NbIrIn in P$\bar{6}$2m, (10$\bar{1}$0)-oriented surface, 20.0 Å thin film by MS1 (remark: doubtful: it includes the strain energy of another functional's geometry) → surface energy per unit area 2.2 J m⁻²
Nb$_{2}$RhAl$_{3}$ in P6$_{3}$/mmc, (10$\bar{1}$0)-oriented surface, 9.0 Å thin film by HSE (remark: doubtful: it includes the strain energy of another functional's geometry) → surface energy per unit area 2.0 J m⁻²
CdGa2SnO6 in C2/c, (001) surface, 5.5 Å film by GGA-PBEsol → surface energy per unit area 0.7 J m⁻²
L10 VRh, (110)-oriented surface, 3.8 Å thin film by BEEF-vdW (remark: doubtful: it includes the strain energy of another functional's geometry) → surface energy per unit area 2.5 J m⁻²
Ti$_{2}$Ag in I4/mmm, (101)-oriented surface, 5.6 Å thin film by LDA (remark: doubtful: it includes the strain energy of another functional's geometry) → surface energy per unit area 2.3 J m⁻²
SrY$_{3}$In$_{2}$ in Pmc2$_{1}$, (110)-oriented surface, 14.0 Å thin film by BLYP (remark: doubtful: it includes the strain energy of another functional's geometry) → surface energy per unit area 0.7 J m⁻²
K$_{2}$BC$_{3}$N$_{3}$ in Fdd2, (010)-oriented surface, 13.3 Å thin film by GGA-PBEsol → surface energy per unit area 0.2 J m⁻²
BaSrIn in F$\bar{4}$3m, (110)-oriented surface, 11.5 Å thin film by MACE-MPA-0 (machine-learned potential) → surface energy per unit area 0.3 J m⁻²
Hf$_{2}$V$_{2}$C$_{3}$ in C2/m, (001)-oriented surface, 5.0 Å thin film by r²SCAN (remark: doubtful: it includes the strain energy of another functional's geometry) → surface energy per unit area 2.5 J m⁻²
Ni$_{2}$AuSn$_{4}$ in R$\bar{3}$m, (11$\bar{2}$0)-oriented surface, 4.2 Å thin film by GGA-PBEsol → surface energy per unit area 0.9 J m⁻²
ScCo2 in P63/mmc, (10-10) surface, 4.1 Å film by r²SCAN → surface energy per unit area 1.8 J m⁻²
ScPdIn$_{2}$ in C2/m, (110)-oriented surface, 9.0 Å thin film by HSE12 (remark: doubtful: it includes the strain energy of another functional's geometry) → surface energy per unit area 1.1 J m⁻²